Computed values

Q: What does r²SCAN+rVV10//rev-vdW-DF2 give for the reaction Mo(C6H6)2* → Mo(cyclo[CCHCHCHCHCH])(C6H6)* + H* on Mo(110) precovered with 4.6 O per nm² (cell cross-section 1.75 nm^2) (remark: the same calculation in rev-vdW-DF2 missed its lab check on clean surfaces' barriers; any barrier to entering the layer is left out)?
A: The saddle-point energy with respect to the gaseous reactant is -1.35 eV.

Task: estimate the r²SCAN+rVV10//rev-vdW-DF2 result for the decomposition of surface-bound RuO2 to surface-bound RuO and O on Ru(0001) with 5.9 coadsorbed I atoms per nm² (cell cross-section 1.02 nm^2) (remark: the same calculation in rev-vdW-DF2 missed its lab check on clean surfaces' barriers; the barrier may be too high, as the path starts above the reactants' lowest state; any barrier to entering the layer is left out).
Answer: saddle-point energy with respect to the gaseous reactant -4.09 eV